DFT results

Crystal	Symmetry	Functional	Remark	ΔHf [eV per atom]
Sn₄SbAs₂	P1	PET-OMat-S (machine-learned potential)	doubtful: it relaxed to a cell whose proportions differ from the given one's by over 8%	0.00
SbGa₂NAs₂	Imm2	DFT (PBEsol)	-	0.09
HfAuZn₄	P6/mmm	HSE06 hybrid DFT	doubtful: it includes the strain energy of another functional's geometry	-0.21
Os₄Ni₅	I4/mmm	DFT (PBEsol)	-	0.15